* C8H10FN3O5 in #4: r2SCAN+rVV10 ΔE_hull 286 meV atom⁻¹, cohesion energy 4.71 eV/atom, density 1.74 g/cm3